Calculated properties

## Si3C2Ge in #115, neutral interstitial C, 48-atom cell
r2SCAN+D3(BJ)+SOC results
electronic DOS in a window of about ±0.4 eV centered on the Fermi energy: 0.158 states/eV per atom

## Li4MoO5 in P-1, P substituting for O (site 2 of 5), 1 in 20
PBEsol+DMFT results
maximum PM-phase persistent d-shell moment: 0.164 Bohr magnetons
maximum instantaneous local moment of a d shell: 1.627 Bohr magnetons

## Mo2Si3C5 in Cm, neutral Mo vacancy, 30-atom cell, from the pure elements
PET-MAD-S 1.6 (machine-learned potential) results
formation energy: 1.42 eV

## Ti4GeSi in P4/mcc, (101) surface, 5.8 Å film
N12 results
electronic DOS in a window of about ±0.2 eV centered on the Fermi energy: 1.174 states/eV per atom